Calculated properties

- KGaCr2O8 (001) (C2/m, monoclinic), terminated by a half-occupied layer of K, with O beneath, from the bulk band edges: HSE06 electron affinity (EA) 2.9 eV
- BaSrZn2O2Se2 (P3m1), (10-10) surface, ending in half a plane of Zn2O2 over BaSe, from the bulk band edges: r2SCAN electron affinity (EA) 2.3 eV
- Sc2Mg2CuAu2Zn (101) (P-4m2, tetragonal), terminated by a half-occupied layer of CuZn, with 2 Mg beneath: r2SCAN workfunction 3.5 eV
- Mn3WO6 (11-20) (R-3, rhombohedral), terminated by a half-occupied layer of Mn, with 2 O beneath, from the bulk band edges: HSE06 electron affinity (EA) 2.1 eV
- Y3ScO6 (Cmc21, orthorhombic), yttrium-site magnesium, 8b site (0.2, 0.39, 0.05): r²SCAN with HSE06 band edges photoluminescence linewidth at room temperature for recombination of a conduction-band electron with the defect in charge state 0 0.73 eV
- SiO2 (I-43m), (111) surface, ending in half a plane of O over Si2O, from the bulk band edges: HSE06 valence band maximum below the vacuum level 10.5 eV; vs experimental value: SiO2 (amorphous): ionisation energy 9.4 eV
- FeCr2Se4 (C2/m), (001) surface, ending in Se over Cr: r2SCAN sphere-integrated magnetic moment of the topmost chromium atoms 2.81 μB, sphere-integrated magnetic moment of the topmost iron atoms 3.43 μB
- Mn0.75Fe0.25Sn2 (I4/mcm, tetragonal), disordered solid solution: r2SCAN average Mn–Mn nearest-neighbor distance 2.78 Å, average Mn–Fe nearest-neighbor distance 2.69 Å, average Mn–Sn nearest-neighbor distance 2.87 Å, average Fe–Fe nearest-neighbor distance 2.85 Å, average Fe–Sn nearest-neighbor distance 2.83 Å
- La3YO6 (R-3), La on Y's site, site 3b at 0 0 0.5, in the growth that favours it most: r²SCAN with HSE06 band edges energy of defect formation with the Fermi level at the gap centre 0.10 eV
- RbGd2CuSe4 (100) (Cmcm, orthorhombic), RbGd2CuSe4-terminated, with RbGd2CuSe4 beneath: r²SCAN+rVV10 γ_surf 0.8 J/m²
- Mg3N2 (10-11) (R-3c, rhombohedral), terminated by a half-occupied layer of Mg, with N, Mg and Mg beneath: r2SCAN out-of-plane displacement of outer magnesium atoms (positive away from the slab centre) -0.34 Å
- CeTeCl (Pnma), (001) surface, ending in Cl over Ce: r²SCAN+rVV10 out-of-plane displacement of outer chlorine atoms (positive away from the slab centre) -0.13 Å
- Mo3Cr2MnB4 (010) (Amm2, orthorhombic), terminated by a half-occupied layer of B, with Mo beneath and, on the other side, terminated by a half-occupied layer of B, with MoMnB2 beneath: r2SCAN average surface energy 3.31 J/m², mean direction-averaged surface stress (tensile positive) 2.6 N/m
- GdMn4Al8 (101) (I4/mmm, tetragonal), Al-terminated, with Al and Mn2Al2 beneath: r2SCAN workfunction 4.3 eV
- LaCuOS (P4/nmm), Zr on La's site: DD-RSH-CAM donor level (1+/0) above E_v 2.03 eV, donor level (1+/0) below E_c 1.51 eV, acceptor level (0/1-) above E_v 2.53 eV, acceptor level (0/1-) below E_c 1.02 eV
- rock-salt PbTe (Fm-3m, cubic), native tellurium interstitial, under the most favorable growth conditions for the defect: r²SCAN+rVV10 with HSE06 band edges (remark: further charges may be stable) energy of defect formation with the Fermi level at the gap centre 2.12 eV
- YbCu4Cd (111) (F-43m, cubic), terminated by 3 Cu, with Yb beneath: r2SCAN workfunction 4.6 eV
- HgGa4As4Se (R3m, rhombohedral): r²SCAN+rVV10 cell volume per atom 24 Å³ per atom
- BaB2Se4 (Cccm), interstitial Se: HSE06 transition level (2+/0) above E_v 0.45 eV, transition level (2+/0) below E_c 2.09 eV, acceptor level (0/1-) above E_v 2.45 eV, acceptor level (0/1-) below E_c 0.08 eV
- V9S8 (001) (P1, triclinic), V2S2-terminated, with S beneath: r2SCAN workfunction 4.0 eV
- Mg2InPN4 (Pmn21), self-trapped electron: r2SCAN (remark: no self-trapped carrier was found) stabilisation energy of the self-trapped state 0.00 eV
- Ge3Se2S (001) (C2/m, monoclinic), terminated by 2 Ge, with SeS2 beneath and, on the other side, Ge-terminated, with 3 Se beneath: r2SCAN mean direction-averaged surface stress (tensile positive) 0.4 N/m
- hexagonal diamond Si (P63/mmc, hexagonal), arsenic on a lattice site: r²SCAN with HSE06 band edges donor level (1+/0) above E_v 0.94 eV, donor level (1+/0) below E_c 0.03 eV; vs experimental value: Si (Fd-3m): defect level below the conduction band 0.054 eV (for As, shallow donor), defect level below the conduction band 0.054 eV (for As, donor, shallow)
- Ag2CdGeTe2Se2 (100) (C2, monoclinic), terminated by a half-occupied layer of Ag, with Te beneath, from the bulk band edges: HSE06 electron affinity (EA) 4.4 eV
- Sb2S3 (010) (P-1, triclinic), S-terminated, with S and Sb beneath, from the bulk band edges: r²SCAN+rVV10 valence band maximum below the vacuum level 6.3 eV
- Ag2HgSiSe2S2 (Fmm2, orthorhombic), sulfur vacancy defect: HSE06 (remark: further charges may be stable) transition level (2+/0) above E_v 0.54 eV, transition level (2+/0) below E_c 0.52 eV
- Ti8CN4 (0001) (R-3m, rhombohedral), terminated by a half-occupied layer of C, with 4 Ti beneath: r2SCAN workfunction 5.1 eV
- SrCuSF (P4/nmm), (100) surface, ending in SrCuSF over SrCuSF: r2SCAN onset of empty surface states below the bulk CB edge 0.19 eV, average surface stress (f_xx + f_yy)/2 (positive in tension) -0.5 N/m
- BiGaTeO6 (P312, trigonal), bismuth-site lead: r²SCAN with HSE06 band edges donor level (1+/0) above E_v 0.78 eV, donor level (1+/0) below E_c 2.81 eV, acceptor level (0/1-) above E_v 1.01 eV, acceptor level (0/1-) below E_c 2.58 eV
- 2H-CuInO2, copper vacancy defect, under the most favorable growth conditions for the defect: r²SCAN with HSE06 band edges energy of defect formation with the Fermi level at the gap centre 1.29 eV
- Co2Te2BrCl (Pmm2, orthorhombic): r²SCAN+rVV10 out-of-plane distance between a layer's outermost nuclei 5.41 Å, relaxation strain of the exfoliated layer -0.2 %, repeat distance per layer in the bulk 7.29 Å, shortest interlayer contact distance d_min 3.67 Å
- BaCaMgAsP (Cmc21), La on Ba's site: HSE06 (remark: further charges may be stable) donor level (1+/0) above E_v 1.29 eV, donor level (1+/0) below E_c 0.02 eV